{"formula": "Zr9Mo4O3", "sg": "P63/mmc", "case": "neutral v_O defect, μ_O at the O-rich limit", "xc": "DFT-r2SCAN", "unrelaxed formation energy E_f [eV]": 6.36, "net moment change [μ_B]": 0.0}
{"formula": "L12 Pt3In", "sg": "Pm-3m", "case": "neutral v_Pt defect, μ_Pt at the Pt-rich limit", "xc": "DFT-r2SCAN", "unrelaxed formation energy E_f [eV]": 1.35, "net moment change [μ_B]": 0.0}